Calculated properties

1. amorphous In-Zn oxide (In:Zn = 1:5), Zn atom (bonded to 4 O at 1.91 to 2.11 Å) (the higher in coupling of 2 such), defect-free, quenched sample 2: LAK on r²SCAN geometries (remark: such values missed their lab check; a learned potential made the glass; the sign means little, as η is near 1) ⁶⁷Zn NMR quadrupolar coupling parameter C_Q -19.5 MHz